Crystal, Space group, Case, Theory, Remark, Result
Rb2CoSe2, Ibam, -, DFT-PBEsol, not the ground state, density of states at the Fermi energy 0.834 states/eV per atom; spin polarisation in the vicinity of the Fermi level -99.86 %; max. atomic spin moment m_s 2.146 μ_B
Ga2Ge2Se2S3, "P3m1, No. 156", -, rev-vdW-DF2, -, density of states at the Fermi energy 0.092 states/eV per atom
V2CO, "R-3m, No. 166", -, DFT-PBEsol, -, density of states at the Fermi energy 0.514 states/eV per atom; Fermi velocity averaged over the Fermi surface 4.250 10⁵ m/s
Ta2NbSi6, "C222, No. 21", under 5 GPa, WC, -, density of states at the Fermi energy 0.345 states/eV per atom
CuMn7C2, "P4/mmm, No. 123", -, DFT-r2SCAN, -, density of states at the Fermi energy 0.666 states/eV per atom; spin polarisation in the vicinity of the Fermi level 36.14 %; max. atomic spin moment m_s 3.692 μ_B
LuZrPtAu3, "Cm, No. 8", under 8 GPa, DFT-r2SCAN, -, density of states at the Fermi energy 0.328 states/eV per atom
K2WCl6, "Fm-3m, No. 225", under 1 GPa, AM05, -, density of states at the Fermi energy 1.222 states/eV per atom
SnSSe, "P-3m1, No. 164", lattice parameters set to MoSSe values, PBE+D3(BJ), -, density of states at the Fermi energy 0.505 states/eV per atom; C11 107.3 GPa; C12 42.38 GPa; C13 75.05 GPa; C33 132.1 GPa; C44 -6.37 GPa
Fe3Cu3Sn2, P-6m2, -, DFT-r2SCAN, -, density of states at the Fermi energy 0.423 states/eV per atom; spin polarisation in the vicinity of the Fermi level -23.42 %; max. atomic spin moment m_s 2.762 μ_B
CoNi2Si6, Immm, +1.5% biaxial strain in the (001) plane, DFT-PBEsol, -, density of states at the Fermi energy 0.154 states/eV per atom; energy difference ΔE with respect to the unstrained lattice 5.458 meV/atom; avg. in-plane stress (+ = tension) 4.515 GPa
WTaGeSi3, "P4mm, No. 99", -, LDA+SOC, -, density of states at the Fermi energy 0.216 states/eV per atom
TiMoS4, "P-6m2, No. 187", under 4 GPa, PBE+D3(BJ), -, density of states at the Fermi energy 0.296 states/eV per atom
NiZnGa2, "P-3m1, No. 164", under 4 GPa, DFT-r2SCAN, -, density of states at the Fermi energy 0.455 states/eV per atom; Fermi velocity averaged over the Fermi surface 8.682 10⁵ m/s
NiCuAl, "P3m1, No. 156", biaxially strained by +1.2% in the (10-10) plane, DFT-PBE, -, density of states at the Fermi energy 0.508 states/eV per atom; Fermi velocity averaged over the Fermi surface 5.182 10⁵ m/s; avg. in-plane stress (+ = tension) 2.655 GPa
TiMoN2, P4/mmm, -, DFT-r2SCAN, -, density of states at the Fermi energy 0.558 states/eV per atom; Fermi velocity averaged over the Fermi surface 5.466 10⁵ m/s
HfNbN2, "P3m1, No. 156", -, DFT-PBE, -, density of states at the Fermi energy 0.740 states/eV per atom; Fermi velocity averaged over the Fermi surface 2.633 10⁵ m/s
NiBi4, "P4/nbm, No. 125", -, DFT-r2SCAN, -, density of states at the Fermi energy 0.458 states/eV per atom
Ru3Rh2Al5, "P4/mmm, No. 123", -, DFT-PBE, "doubtful: the k-mesh, or the interpolation on it, may be too coarse", density of states at the Fermi energy 0.572 states/eV per atom
Sn4CuAu3, "P-3m1, No. 164", -, AM05, -, density of states at the Fermi energy 0.333 states/eV per atom
Ti4Al2CN, "P-3m1, No. 164", under 5 GPa, DFT-PBEsol, -, density of states at the Fermi energy 0.478 states/eV per atom
CoTe, "P63/mmc, No. 194", biaxially strained by +1.5% in the (0001) plane, DFT-PBE, -, density of states at the Fermi energy 0.887 states/eV per atom; energy difference ΔE with respect to the unstrained lattice 5.178 meV/atom; avg. in-plane stress (+ = tension) 3.058 GPa
ZnSiPBi, "R3m, No. 160", under 0.5 GPa, DFT-PBE, "doubtful: the k-mesh, or the interpolation on it, may be too coarse", density of states at the Fermi energy 0.660 states/eV per atom; Fermi velocity averaged over the Fermi surface 5.208 10⁵ m/s
RuNiAl2, P4/mmm, +3.6% uniaxial strain along [001], DFT-PBE, -, density of states at the Fermi energy 0.350 states/eV per atom; Fermi velocity averaged over the Fermi surface 5.383 10⁵ m/s; uniaxial stress σ (positive in tension) 7.603 GPa
CaZrC4, "P-1, No. 2", biaxially strained by +3.6% in the (001) plane, DFT-PBE, -, density of states at the Fermi energy 0.282 states/eV per atom; energy difference ΔE with respect to the unstrained lattice 13.21 meV/atom; avg. in-plane stress (+ = tension) 4.373 GPa
InBP2, R3m, -, DFT-PBE, -, density of states at the Fermi energy 0.067 states/eV per atom
PdAuSn8, "C222, No. 21", under 8 GPa, DFT-PBE, doubtful, density of states at the Fermi energy 0.402 states/eV per atom
Pd, "Fm-3m, No. 225", -, DFT-PBEsol, -, density of states at the Fermi energy 2.400 states/eV per atom; Fermi velocity averaged over the Fermi surface 2.726 10⁵ m/s
Mn2FeCo, "P4/mmm, No. 123", under uniaxial strain of -2% in the [001] direction, LDA (VWN), -, density of states at the Fermi energy 1.104 states/eV per atom; Fermi velocity averaged over the Fermi surface 2.136 10⁵ m/s; spin polarisation in the vicinity of the Fermi level 69.32 %; max. atomic spin moment m_s 2.093 μ_B
IrPd3, "P-6m2, No. 187", under 2 GPa, DFT-PBE, -, density of states at the Fermi energy 1.738 states/eV per atom
Ta2Si, "I4/mcm, No. 140", -, DFT-PBEsol, -, density of states at the Fermi energy 0.512 states/eV per atom
SrHf3O6, "P4/mmm, No. 123", -, DFT-PBEsol, -, density of states at the Fermi energy 0.536 states/eV per atom
YZn2Si2, P-3m1, -, DFT-PBEsol, -, density of states at the Fermi energy 0.376 states/eV per atom